Computed values

otherwise hydrogen-terminated Si(001)-2×1 surface, reaction F* + H* → HF(g) (recombinative desorption) at facing atoms of two dimer rows (Ge-F and Ge-H), 2.36 nm² cell
functional: HSE06-D3(BJ)//r2SCAN+rVV10
remark: its k-points omit Γ, so the gap may be too wide
computed gap of the thin slab with its surface states (before the step): 2.41 eV
highest occupied level of the slab (before the step, relative to vacuum): -5.80 eV
lowest unoccupied level of the slab (before the step, relative to vacuum): -3.38 eV
computed gap of the thin slab with its surface states (at the transition state): 1.60 eV

amorphous Al$_{2}$O$_{3}$ with no adsorbates or capping groups, etch step Cl2(g) → Cl (on 1 Al) + Cl (on 1 O), with the surface's Al-O formed (Cl2 breaking its Cl-Cl bond), 1.11 nm² cell
functional: HSE06-D3(BJ)//r2SCAN+rVV10
remark: one patch of a glass that a learned potential made
computed gap of the thin slab with its surface states (before the step): 5.36 eV
highest occupied level of the slab (before the step, relative to vacuum): -8.05 eV
lowest unoccupied level of the slab (before the step, relative to vacuum): -2.69 eV
computed gap of the thin slab with its surface states (at the transition state): 2.82 eV
computed gap of the thin slab with its surface states (with the products adsorbed): 3.30 eV

adsorbate-free Cu$_{2}$O(111), etch step *Cu + *OH + HCl(g) → *Cu-Cl + H2O(g) (HCl turning OH into H2O; once the site has reacted with 1 HCl), 1.24 nm² cell
functional: r2SCAN+rVV10
remark: other bonds change too; the saddle covers only a later part of the step; the surface is metastable, as it has a lower form
computed gap of the thin slab with its surface states (at the transition state): 0.87 eV

β-Si3N4(0001) with 6.0 Cl and 6.0 NH per nm², etch step (*N)2(*NH)SiCl + HF(g) + H2O(g) → (*N)2(*NH)SiF + HCl(g) + H2O(g) (HF replacing Cl, with H2O as the proton's relay), 1.50 nm² cell
functional: HSE06-D3(BJ)//r2SCAN+rVV10
remark: one edge is a state of the slab's back
computed gap of the thin slab with its surface states (before the step): 4.97 eV
highest occupied level of the slab (before the step, relative to vacuum): -7.06 eV
lowest unoccupied level of the slab (before the step, relative to vacuum): -2.09 eV
computed gap of the thin slab with its surface states (at the transition state): 4.97 eV
computed gap of the thin slab with its surface states (after the step, with any gaseous product gone): 4.97 eV
highest occupied level of the slab (after the step, with any gaseous product gone, relative to vacuum): -7.06 eV

Ge(110) surface with each topmost Ge atom bonded to one H atom, etch step (*Ge)Ge(OH)3 + H2O(g) → *GeH + Ge(OH)4(g) (H2O breaking the last Ge-Ge back bond; once the site has reacted with 2 H2O), 1.36 nm² cell
functional: r2SCAN+rVV10
remark: its k-points omit Γ, so the gap may be too wide; may include the relief of strain in an etched pit; other bonds change too
computed gap of the thin slab with its surface states (after the step, with any gaseous product gone): 2.18 eV

hydroxylated (101) face of α-cristobalite (SiO$_{2}$) bearing 4.9 Q³ silanols per nm², etch step (*CH2)(*O)2SiF + H(g) → (*CH2)(*O)SiF• + *OH (H• breaking the Si-O back bond, from the O side; CH2 in place of one of the site's O neighbours), 1.63 nm² cell
functional: HSE06-D3(BJ)//r2SCAN+rVV10
computed gap of the thin slab with its surface states (before the step): 7.74 eV
highest occupied level of the slab (before the step, relative to vacuum): -9.10 eV
lowest unoccupied level of the slab (before the step, relative to vacuum): -1.35 eV
computed gap of the thin slab with its surface states (after the step, with any gaseous product gone): 3.18 eV
highest occupied level of the slab (after the step, with any gaseous product gone, relative to vacuum): -5.71 eV
lowest unoccupied level of the slab (after the step, with any gaseous product gone, relative to vacuum): -2.53 eV

hydrogen-covered AlN(000$\bar{1}$), reaction Zn(C2H5)2(g) + H* → ZnC2H5* + C2H6(g) (exchange with a surface group; the molecule's C atom bonds to the surface group's H atom, and the rest of the molecule stays on the surface) at a surface N atom, H on three top atoms in four, 1.00 nm² cell
functional: r2SCAN+rVV10
remark: its k-points omit Γ, so the gap may be too wide
computed gap of the thin slab with its surface states (before the step): 3.57 eV
computed gap of the thin slab with its surface states (at the transition state): 3.58 eV
computed gap of the thin slab with its surface states (after the step, with any gaseous product gone): 3.65 eV

hydroxylated monoclinic HfO$_{2}$(001) surface bearing 7.6 bridging OH per nm², reaction O-H* + O-Mg(C5H5)* → (O)2Mg* + CpH (later ligand exchange; following O-H* + MgCp2 → O-Mg(C5H5)* + CpH; the grafted Mg is bonded to two O and one OH of the surface), 1.06 nm² cell
functional: HSE06-D3(BJ)//r2SCAN+rVV10
computed gap of the thin slab with its surface states (before the step): 4.04 eV
highest occupied level of the slab (before the step, relative to vacuum): -6.24 eV
lowest unoccupied level of the slab (before the step, relative to vacuum): -2.20 eV
computed gap of the thin slab with its surface states (at the transition state): 5.00 eV
computed gap of the thin slab with its surface states (after the step, with any gaseous product gone): 4.88 eV
highest occupied level of the slab (after the step, with any gaseous product gone, relative to vacuum): -7.00 eV

Si(100)-(2×1), with one H on each dimer atom, etch step (*Si)2SiBr2 → the surface without it + SiBr2(g) (SiBr2 leaving; once the site has reacted with 1 HBr), 1.18 nm² cell
functional: r2SCAN+rVV10
remark: its k-points omit Γ, so the gap may be too wide; the saddle covers only part of the step
computed gap of the thin slab with its surface states (at the transition state): 0.72 eV

AlN(11$\bar{2}$0) (clean surface), neutral As atom on N's site, 1.07 nm² cell
functional: HSE06-D3(BJ)//r2SCAN+rVV10
remark: its k-points omit Γ, so the gap may be too wide
computed gap of the thin slab with its surface states (with As in the top atomic layer): 4.25 eV
highest occupied level of the slab (with As in the top atomic layer, relative to vacuum): -6.33 eV
lowest unoccupied level of the slab (with As in the top atomic layer, relative to vacuum): -2.08 eV
computed gap of the thin slab with its surface states (with As in the second atomic layer): 3.68 eV
highest occupied level of the slab (with As in the second atomic layer, relative to vacuum): -5.64 eV
lowest unoccupied level of the slab (with As in the second atomic layer, relative to vacuum): -1.96 eV

adsorbate-free GaP(110), etch step *PH2 + *PH → *P + PH3(g) (PH3 forming from PH2 and a neighbouring PH; once the site has reacted with 3 HF), 1.25 nm² cell
functional: r2SCAN+rVV10
remark: its k-points omit Γ, so the gap may be too wide; the product's form varies between like surfaces
computed gap of the thin slab with its surface states (after the step, with any gaseous product gone): 1.78 eV

clean bixbyite In$_{2}$O$_{3}$(111) surface, etch step *InF + HF(g) → *InF-F + H (on 1 O) (HF splitting its H-F bond; once the site has reacted with 1 HF), 1.78 nm² cell
functional: HSE06-D3(BJ)//r2SCAN+rVV10
computed gap of the thin slab with its surface states (before the step): 2.36 eV
highest occupied level of the slab (before the step, relative to vacuum): -7.10 eV
lowest unoccupied level of the slab (before the step, relative to vacuum): -4.73 eV
computed gap of the thin slab with its surface states (with the products adsorbed): 2.40 eV

non-crystalline Si$_{2}$N$_{2}$O with functional groups at areal densities of 1.7 nm⁻² (NH$_{2}$), 3.4 nm⁻² (OH) and 3.4 nm⁻² (NH), etch step (*NH)2(*O)Si(OH) + HF(g) + H2O(g) → (*NH)2SiF(OH) + *OH + H2O(g) (HF breaking the Si-O back bond, with H2O as the proton's relay), at the Si that starts bonded to O at 1.62, O at 1.66, N at 1.70 and N at 1.73 Å, whose 1.66 Å bond breaks, 1.18 nm² cell
functional: HSE06-D3(BJ)//r2SCAN+rVV10
remark: its edge-sharing tetrahedra may be unusually reactive; one patch of a glass that a learned potential made; one site of one small amorphous model; the surface is metastable, as it has a lower form
computed gap of the thin slab with its surface states (after the step, with any gaseous product gone): 5.23 eV
highest occupied level of the slab (after the step, with any gaseous product gone, relative to vacuum): -6.65 eV
lowest unoccupied level of the slab (after the step, with any gaseous product gone, relative to vacuum): -1.42 eV

adsorbate-free In$_{0.5}$Ga$_{0.5}$As(110), etch step *AsH2 + *AsH → *As + AsH3(g) (AsH3 forming from AsH2 and a neighbouring AsH; once the site has reacted with 3 HCl), 1.46 nm² cell
functional: HSE06-D3(BJ)//r2SCAN+rVV10
remark: its k-points omit Γ, so the gap may be too wide; other bonds change too; the alloy is an ordered stand-in; the product's form varies between like surfaces
computed gap of the thin slab with its surface states (after the step, with any gaseous product gone): 2.04 eV
highest occupied level of the slab (after the step, with any gaseous product gone, relative to vacuum): -6.17 eV
lowest unoccupied level of the slab (after the step, with any gaseous product gone, relative to vacuum): -4.13 eV

InP(110) (clean surface), reaction InCl(g) → InCl* (adsorption of a growth species), 1.47 nm² cell
functional: r2SCAN+rVV10
remark: its k-points omit Γ, so the gap may be too wide
computed gap of the thin slab with its surface states (before adsorption): 1.96 eV
computed gap of the thin slab with its surface states (with the molecule adsorbed): 1.85 eV